Simulation summary

r2SCAN, with independent particles gives cubic Ba3LaPd3Si20 (Pm-3n) an imaginary refractive index k of the film at 365 nm of 2.89 and a refractive index n of the film at 365 nm of 3.26.
r2SCAN+rVV10 gives α-Bi2O3 (P21/c) a ρ_calc of 9.52 g cm⁻³, an energy relative to competing phases of -50 meV per atom and an atomization energy per atom of 4.07 eV atom⁻¹. In the lab, it shows a density of 9.4 g/cm³ (α, X-ray density) and a cohesive energy of 1735.6 kJ/mol (298 K, standard enthalpy of atomisation).